{"compound": "underdense amorphous InGaZnO4 of density 5.24 g/cm³", "system": "O atom (neighbours Zn at 1.93 Å (which has 4 O), Zn at 2.09 Å (4 O), In at 2.14 Å (5 O), In at 2.17 Å (5 O); 2.39 Å from the defect) at interstitial H (charge 0; as H on metal; nearest metals Zn at 1.7 Å, Zn at 2.3 Å, Zn at 2.9 Å, Ga at 3.1 Å and In at 3.4 Å)", "method": "r2SCAN", "remark": "a learned potential made the glass; this form is never the stable one in HSE06", "s-like net spin within the atom's PAW radius [electrons]": 0.005, "p spin population ρp inside the atom's PAW sphere [electrons]": 0.088}